Within r2SCAN+rVV10, an indium atom occupying a silicon lattice site (site 3 of 4) in HfSi$_{2}$C$_{3}$ in P3m1 (on 1 of 16 sublattice sites) is found to have a substitution energy of 3.3 eV.
A 2D sheet of Pb$_{3}$CdSSe$_{3}$ in Imm2 (1L) was studied in SCAN (remark: doubtful), where its electron affinity χ equals 3.4 eV.
an Al$_{5}$S$_{8}$(0 0 1) slab in F-43m (t$_{film}$ = 4.9 Å) was studied in SevenNet-0 (machine-learned potential), where its specific surface energy equals 0.0 J/m^2.
Within r2SCAN meta-GGA, the (010) surface of SrAuIn in Pnma (7.1 Å film) is found to have a vacuum work function of 3.2 eV.